the protolytic elimination of HI from Hf(OH)₃I + H₂O to form Hf(OH)₄ in the gas phase was studied in ωB97X-D3(BJ), where its first reactant's reacting Hf–I bond length equals 2.72 angstrom, its first-reactant Mayer bond order for the Hf–I bond that undergoes reaction equals 0.97, its Hf partial charge in the first reactant (Hirshfeld scheme) equals 0.78 e, its r(H-O) for the reacting bond of reactant 2 equals 0.96 angstrom and its second-reactant Mayer bond order for the H–O bond that undergoes reaction equals 1.00.